First-principles data

Al4Sb3As (space group P-43m), (110) surface by HSE06, as a correction to r2SCAN+rVV10 -> ionisation energy by HSE06 at the most stable face 5.27 eV, electron affinity by HSE06 3.75 eV